First-principles data

According to r2SCAN, a (1 1 0)-oriented surface of Al2Co3W in P4/mmm, no. 123 (5.8 Å slab) has a density of states N(E) averaged over approximately EF ± 0.2 eV of 0.839 states/eV per atom.
According to HSE06, the neutral F_i defect in Al6GaP6As in R3m, no. 160 (pure-element reservoirs, 42-atom supercell) (remark: doubtful: it includes the strain energy of another functional's geometry) has an E_form of -1.58 eV.
According to HSE06+D3(BJ), a 2D sheet of Mo2NbSe4Te2 in Cm, no. 8 (1 monolayer) has a calculated bandgap of 0.00 eV.
According to r2SCAN, Sn2Si5C in Pm, no. 6 has a density of states N(E) averaged over approximately EF ± 0.4 eV of 0.198 states/eV per atom.
According to PET-OMat-S (machine-learned potential), In3Te2S2 in P-1, no. 2 has a volume per atom of 27.6 Å³/atom.
According to HSE06, Pb3ZnSe4 in Pm-3m, no. 221 has a θD^el of 214.2 K.
According to PET-OMAD-S (machine-learned potential), the Re_W defect in WGe2 in I4/mmm, no. 139 (substitution level 1/9) has a substitution energy E_sub of 0.24 eV.
At the HISS level, a (10-10)-oriented surface of SnAu5 in R32, no. 155 (8.8 Å slab) shows a density of states N(E) averaged over approximately EF ± 0.2 eV of 0.228 states/eV per atom.
At the PBEsol level, the neutral Va_Cd defect (next to 6 O) in Cd5B3O9F in Cm, no. 8 (36-atom simulation cell) shows a total spin moment per cell of 2 μ_B and a maximum local spin moment of 0.145 μ_B.
At the r2SCAN level, a (0 1 0)-oriented surface of eta-Sn4Au in Ccce, no. 68 (11.7 Å slab) shows a calculated bandgap of 0.00 eV.
According to PBEsol, a (1 0 0)-oriented surface of RuCaAsF in P4/nmm, no. 129 (8.1 Å slab) has a work function of 3.86 eV.
According to r2SCAN, the neutral Ni_P defect (9-fold site) in Ni6ScP4 in P-6m2, no. 187 (33-atom simulation cell) has a density of states N(E) averaged over approximately EF ± 0.4 eV of 0.542 states/eV per atom, a spin polarisation near the Fermi level of -12.73 %, a total spin moment per cell of 1.163 μ_B and a maximum local spin moment of 0.867 μ_B.
At the r2SCAN+D3(BJ)-ATM level, Rb2OsF6 in Fm-3m (remark: doubtful: the cell's symmetry or starting geometry may have kept it from a lower structure) shows a density of states N(E) averaged over approximately EF ± 0.2 eV of 0.893 states/eV per atom.
According to PBEsol+D3, Ge substituting for Bi in Ba2LuBiO6 in C2/m (1 in 4) (remark: doubtful: it includes the strain energy of another functional's geometry) has a substitution energy E_sub of -0.95 eV.
According to r2SCAN, the (100) surface of Ca4Rh2Zn3 in C2/m (14.5 Å film) has a surface energy of 0.58 J/m2.
At the optB88-vdW level, the Zn_Sn defect in SnAu3Sc4 in R-3m, no. 166 (substitution level 1/4) shows a density of states N(E) averaged over approximately EF ± 0.4 eV of 0.863 states/eV per atom.
At the HSE06 level, Li2SiTeSe2 in Cmc21 shows an electron band mass of 0.54 m₀.
According to PBEsol, AuSn3Nb8C4 in Imm2, no. 44 has a volume per atom of 15.3 Å³/atom.
According to r2SCAN, Ag11CuSn3Sb in Pmm2 has a unit cell dimension a of 4.783 angstrom, a lattice parameter b of 11.87 angstrom and a unit-cell edge length c of 5.239 angstrom.
According to HSE06, the Ca_Lu defect in PdLuLiGe in F-43m, no. 216 (substitution level 1/8) has a calculated maximum bandgap in the neighbourhood of the Fermi energy of 0.461 eV and a calculated gap between the highest occupied and lowest unoccupied levels of 0.000 eV.
At the MEAM (force field) level, NiCoFe in Pnma, no. 62 shows a volume per atom of 11.4 Å³/atom.
At the r2SCAN+SOC level, a neutral Hf vacancy in HfZr2TaN4 in P3m1 (32-atom cell, from the pure elements) (remark: doubtful: it includes the strain energy of another functional's geometry) shows an E_form of 2.45 eV.
According to PBEsol+DMFT, the neutral Pt_Mg defect in NiPt9Mg2 in P4/mmm, no. 123 (48-atom simulation cell) has a largest screened d-shell local moment in the paramagnetic phase of 0.481 μ_B and a max. instantaneous d moment of 1.056 μ_B.
At the r2SCAN level, a neutral C vacancy (next to 3 Mo and 1 Si) in MoSi2C3 in P63mc (48-atom cell, from the pure elements) shows an E_form of 1.05 eV.
According to r2SCAN, a (1 0 0)-oriented surface of Mn2Sc2CSi2 in I4/mmm, no. 139 (7.5 Å slab) has a total magnetic moment per atom of 0.82 μB per atom.
At the r2SCAN level, Au substituting for Mo (site 2 of 2) in α-NiMoO4 in C2/m (1 in 4) shows a substitution energy E_sub of 11.11 eV.
At the HSE06 level, a neutral C interstitial in ZrCo3Si2 in P6/mmm (36-atom cell) shows a density of states N(E) averaged over approximately EF ± 0.4 eV of 0.294 states/eV per atom.
According to HSE06, a (100) slab of Tl3Na2Br5 (around 13 Å in thickness, indices relative to the ordered structure's axes, outermost Tl exchanged for In) has an electron affinity of 2.99 eV.
According to r2SCAN, Zn3Zr2Hf in P4/mmm, no. 123 has a unit cell dimension a of 3.305 angstrom, a unit-cell edge length c of 9.941 angstrom, a mass density of 8.517 g/cm^3, an average nearest-neighbor distance of 2.854 angstrom and a closest atom–atom distance of 2.835 angstrom.
At the rVV10 level, a 2D sheet of Mn2SSe2 in R-3m, no. 166 (2L) shows a cleaving energy of 0.48 J/m2.
At the PBEsol level, Ga3InCu in P2_1/m, no. 11 (remark: without LO-TO splitting) shows a highest Γ-point phonon frequency of 211 1/cm.
According to PBEsol, the Cl_C defect in Ti3CN2 in P2_1/m, no. 11 (substitution level 1/4) has a substitution energy E_sub of 1.80 eV.